SnBrI3 [P2_1], 2 GPa; r²SCAN+D3(BJ) (remark: doubtful); wavenumber of the lowest-lying optical phonon at the Brillouin zone centre (negative if imaginary) 16.39 1/cm
ordered PbSe0.5Te0.5 [R-3m], (0001) biaxial strain, ε = +3%; r2SCAN meta-GGA; wavenumber of the lowest-lying optical phonon at the Brillouin zone centre (negative if imaginary) -44.35 1/cm
Si3C [Imm2], (001) biaxial strain, ε = -1.5%; r2SCAN meta-GGA; wavenumber of the lowest-lying optical phonon at the Brillouin zone centre (negative if imaginary) 69.15 1/cm
AgCu2SbTe4 [I-42m], at 2 GPa; r2SCAN meta-GGA; wavenumber of the lowest-lying optical phonon at the Brillouin zone centre (negative if imaginary) 33.78 1/cm
MnSnF6 [Fm-3m]; AM05 (remark: not the ground state); wavenumber of the lowest-lying optical phonon at the Brillouin zone centre (negative if imaginary) -60.84 1/cm
MgCdZn2Te4 [P-42m]; r2SCAN meta-GGA; wavenumber of the lowest-lying optical phonon at the Brillouin zone centre (negative if imaginary) 45.10 1/cm; average κL at 300 K 7.023 W m-1 K-1; lattice thermal conductivity κ⊥ (normal to c) at 300 K 7.093 W m-1 K-1; lattice thermal conductivity in the c direction at 300 K 6.882 W m-1 K-1; lattice thermal conductivity (κxx + κyy + κzz)/3 at 300 K with one isotope per element 7.239 W m-1 K-1
ordered Hf0.5Ti0.5Zn [Fm-3m]; vdW-DF3-opt1; wavenumber of the lowest-lying optical phonon at the Brillouin zone centre (negative if imaginary) 171.2 1/cm
Sc2SiGeSe6 [R3], (0001) biaxial strain, ε = -1.5%; MACE-MPA-0+D3(BJ) (machine-learned potential); wavenumber of the lowest-lying optical phonon at the Brillouin zone centre (negative if imaginary) 73.25 1/cm
InAl4PAs4 [Imm2]; DFT (PBEsol); wavenumber of the lowest-lying optical phonon at the Brillouin zone centre (negative if imaginary) 52.01 1/cm
CsNCO [R3m]; r2SCAN meta-GGA; wavenumber of the lowest-lying optical phonon at the Brillouin zone centre (negative if imaginary) 98.27 1/cm
CuPtAl2 [Cmmm]; HSE06 hybrid DFT; wavenumber of the lowest-lying optical phonon at the Brillouin zone centre (negative if imaginary) 96.57 1/cm
La2YO3 [P-3m1], +2.4% biaxial strain in the (0001) plane; DFT (PBEsol); wavenumber of the lowest-lying optical phonon at the Brillouin zone centre (negative if imaginary) 107.0 1/cm